Q: What does r2SCAN meta-GGA give for interstitial O near the interface of orthorhombic Hf0.5Zr0.5O2(100) on amorphous SiO2 (0.4 Å into the orthorhombic Hf0.5Zr0.5O2 from interface 2, bonded to 1 Hf + 1 Si + 1 Zr at charge +2, bonded to 1 Hf + 1 Si + 1 Zr at charge -2) (remark: one site in one model; shallow levels aren't counted; its rebonding leaves an atom further out short of a bond; the defect moves or rebonds away from this site; its depth differs with its charge)?
A: The favoured charge state with the Fermi level at the valence band edge of orthorhombic Hf0.5Zr0.5O2 is 2 e and the thermodynamically stable charge state at E_F = E_CBM of orthorhombic Hf0.5Zr0.5O2 is -2 e.